Computed values

According to r²SCAN, diffusion of the interstitial H along the Σ3 (111)[1-10] symmetric tilt grain boundary in rock-salt TiN (remark: not checked against measurements) has an E_segr vs the same defect in bulk TiN (<0 = bound) of -1.41 eV.